First-principles data

orthorhombic tantalum(V) nitride, Au interstitial defect
functional: DFT-r2SCAN
Bader charge of the Au atom (defect charge +3): 0.65 e
Bader charge of the Au atom (defect charge +1): 0.16 e